Simulation summary

GFN1-xTB (tight binding) predicts that GeSi3 in R3m (+1.6% biaxial strain in the (0001) plane) has a calculated band gap of 0.3 eV. HISS predicts that PtAg3 in C2/m has a volume of 17 Å³ per atom. PBEsol+DMFT gives PdGe (palladium monogermanide) in No. 198 a largest lasting moment of a d shell in the paramagnet of 0.016 μB, a largest instantaneous moment of a d shell of 0.758 μB and a mass enhancement of the quasiparticles of 1.016. PBEsol gives BeNa2S2 in No. 72 an elastic Debye temperature of 392.3 K. PBEsol gives Na2AgTlBr6 in R3 a bulk modulus of 26 GPa. WC gives Zn2AgHf in No. 225 a density of states within about 0.2 eV of the Fermi level of 0.470 states/eV per atom and a mean Fermi velocity of 5.178 10⁵ m/s. vdW-DF-C09 gives AuMgNaF6 in No. 149 a volume of 13 Å³ per atom. OFR2 predicts that BaAgCuAs2 in I-4m2 has a density of states within about 0.2 eV of the Fermi level of 0.382 states/eV per atom. r2SCAN predicts that Al3In2As3P2 in No. 160 (at 3 GPa) has a lattice constant a of 4.029 Å, a lattice constant c of 49.28 Å, a density of 4.295 g/cm³, a mean distance to the nearest neighbour of 2.408 Å, a shortest distance from Al to its first shell of neighbours of 2.330 Å and a longest distance from Al to its first shell of neighbours of 2.453 Å. LDA predicts that InBSb2 in No. 115 (-0.8% uniaxial strain along [001]) has a density of states within about 0.2 eV of the Fermi level of 0.103 states/eV per atom, an energy relative to the unstrained cell of 0.330 meV/atom and a uniaxial stress, positive in tension of -0.630 GPa. PBE0 predicts that Mg6ZrS8 in Fm-3m has a calculated smallest direct gap of 3.742 eV. SCAN gives ordered HfSi0.25Ge0.75 in No. 6 a calculated band gap of 0.0 eV. r2SCAN predicts that In3AlO4F4 in No. 156 has a mean electron mass of 0.34 electron masses. PBEsol predicts that BiTlAlAsTe4 in No. 10 (remark: doubtful: the cell and its end members may not have kept one structure) has an energy of mixing from Tl2BiAsTe4 and Al2BiAsTe4 in the P2/m structure of 62.31 meV/atom. PBEsol gives In3Zn3Co3Zr2Hf in No. 44 a bulk modulus of 140 GPa. HISS gives In4TiZr3Sc4 in No. 12 (remark: doubtful: the reference from which the result counts may be unsound) an energy of mixing from ScZrIn and ScTiIn in the P63/mmc structure of -39.74 meV/atom. r2SCAN predicts that NbNi2Si2 in I4/mmm (on the lattice of ZrNi2Si2) has a mean distance to the nearest neighbour of 2.381 Å and a mean distance from the Nb site to its 16 nearest neighbours of 2.975 Å. TASK predicts that AgSnI3 in P1 (remark: doubtful) has a mean electron mass of 0.26 electron masses. LDA gives Pd2Ta in No. 139 a lowest optical phonon at the zone centre (negative if imaginary) of 129.7 cm⁻¹. PBEsol predicts that Al2GaLa2Ge in No. 187 (+1% biaxial strain in the (0001) plane) has a density of states within about 0.2 eV of the Fermi level of 0.453 states/eV per atom, an energy relative to the unstrained cell of 2.501 meV/atom and a mean in-plane stress, positive in tension of 1.677 GPa. AM05 gives Bi3Mg4K in No. 123 an elastic constant C13 of 10.08 GPa, an elastic constant C33 of 36.08 GPa, an elastic constant C44 of 2.82 GPa and a Poisson's ratio (Hill average) of 0.332. BEEF-vdW gives LiGaTe2 in I4/mcm an energy of formation of -0.5 eV per atom. r2SCAN gives Mg2GaPN4 in Pmn21 (-1.6% biaxial strain in the (001) plane) a volume of 11 Å³ per atom. PET-OMAD-S (machine-learned potential) predicts that AuPd4 in No. 71 (+1.5% biaxial strain in the (010) plane, other dimensions held) has a lowest optical phonon at the zone centre (negative if imaginary) of 66.28 cm⁻¹. r2SCAN+rVV10 predicts that NiC2N2SeS in No. 8 has an energy of formation of 0.1 eV per atom. HSE06 gives AuFeF6 in No. 148 (on the lattice of RuAuF6) (remark: doubtful) a largest spin moment on one atom of 4.221 μB. SCAN+rVV10 predicts that NiRu2Hf3 in No. 123 has a density of states within about 0.2 eV of the Fermi level of 0.654 states/eV per atom. HSE06 predicts that RuPdCaGe2 in No. 119 has a density of states within about 0.4 eV of the Fermi level of 0.267 states/eV per atom. HISS predicts that MoRe2S5Se in No. 8 has a calculated smallest direct gap of 1.405 eV. WC gives Al2Pd2MgCa in No. 164 a calculated band gap of 0.0 eV. TM predicts that WTiSSe3 in No. 156 has a density of states within about 0.2 eV of the Fermi level of 0.301 states/eV per atom. SCAN predicts that Mg2NH in No. 166 has a calculated smallest direct gap of 2.576 eV.